Simulation summary

DFT-PBEsol run on orthorhombic MgHg2S3 [Immm, orthorhombic] finished: D(E) averaged from about 0.2 eV below to about 0.2 eV above E_F = 0.280 states/eV per atom, Voigt–Reuss–Hill shear modulus = 22.58 GPa, Young's modulus (Voigt–Reuss–Hill average) = 61.85 GPa, ν (Hill average) = 0.370, longitudinal sound speed in the polycrystalline material = 3.856 km s⁻¹, transverse elastic wave velocity in the polycrystal = 1.753 km s⁻¹
Tersoff (force field) run on tetragonal BeO [P42/mnm, tetragonal], +1% uniaxial deformation along [001] finished: E(ε) − E(0) = 1.149 meV/atom, σ_uniaxial (tensile > 0) = 4.628 GPa